{"formula": "Sc2HfAlC", "sg": "P4/mmm, tetragonal", "case": "(1 0 1) facet, top layer a half-occupied layer of ScHf, then ScAlC", "xc": "r2SCAN", "work function [eV]": 3.17}
{"formula": "corundum Al2O3", "case": "Pd diffusing interstitially, q=0", "xc": "HSE06", "ΔEm for migration in the (0 0 1) plane [eV]": 1.54}
{"formula": "Sr6Bi2PN", "sg": "P21/c", "case": "(10-1) surface, ending in Sr over Sr and Sr, from the bulk band edges", "xc": "HSE06", "electron affinity χ [eV]": 1.35}
{"formula": "ScInTe3", "sg": "Cmc2_1, orthorhombic", "case": "Mg-for-In substitution (MgIn)", "xc": "r2SCAN+rVV10 with HSE06 band edges", "(−/0) defect level above the top of the valence band [eV]": 0.03, "(−/0) defect level below the bottom of the conduction band [eV]": 1.13}
{"formula": "Zn2Si2SbAs3", "sg": "C2, monoclinic", "case": "(1 1 -1) facet, top layer ZnSiSbAs, then ZnAs, from the bulk band edges", "xc": "r2SCAN", "VBM depth below vacuum [eV]": 5.01}
{"formula": "Ba2Si", "sg": "Pnma, orthorhombic", "case": "(1 0 0) facet, top layer Ba, then Ba and 2 Si, from the bulk band edges", "xc": "HSE06", "remark": "The ionisation energy lies outside the usual range, so it may be wrong", "VBM depth below vacuum [eV]": 1.84}
{"formula": "ZnAs", "sg": "Pbca", "case": "C on As's site", "xc": "r2SCAN with HSE06 band edges", "(−/0) defect level above the top of the valence band [eV]": 0.01, "(−/0) defect level below the bottom of the conduction band [eV]": 0.90}
{"formula": "CsNdP4O12", "sg": "P2_1, monoclinic", "case": "(1 0 0) facet, top layer O, then O and P", "xc": "r2SCAN", "surface energy γ [J/m^2]": 0.51}